Simulation summary

Within N12, v_La⁰ (next to 4 La and 12 Ni) in La₃ScNi₈ (Cm) (36-atom supercell, referenced to the pure elements) (remark: doubtful: it includes the strain energy of another functional's geometry) is found to have a formation energy of -0.35 eV.

Pt₂PdNi₆(100) surface (P4₂/mnm) (film thickness 15.3 Å) was studied in DFT-PBEsol, where its work function equals 4.92 eV.

Li_Ru in FeSi-type RuGe (with 12.5% lithium) was studied in DFT-r2SCAN, where its theoretical gap between filled and empty levels equals 0.000 eV.

HgZnS₂(112̄0) surface (R3m) (film thickness 4.0 Å) was studied in DFT (LDA), where its ionization energy equals 6.14 eV.

Within HLE17, MnZrS₃(100) surface (P2₁/m) (film thickness 13.9 Å) is found to have a density of states within about 0.2 eV of the Fermi level of 0.251 states/eV per atom, a spin polarisation near the Fermi level of 36.42 % and a largest spin moment on one atom of 4.480 μB.

Within DFT-PBEsol, Hf₃TaMn₄ (P4/mmm) (remark: doubtful) is found to have a net magnetic moment of 0.11 μB/atom.

Cs₂MnCl₆(110) surface (Fm3̄m) (film thickness 14.3 Å) was studied in vdW-DF2, where its ionization energy equals 7.11 eV.

Na_Pb in beta-PbO (1/16 substitution) was studied in DFT-PBEsol (remark: doubtful: the moment doesn't fit the electron count, so bands are partly filled on this k-mesh), where its theoretical widest gap near the Fermi level equals 1.695 eV and its theoretical gap between filled and empty levels equals 0.000 eV. As measured, undoped PbO (massicot (β), Pbcm) has a band gap of 2.8 eV (approximate value).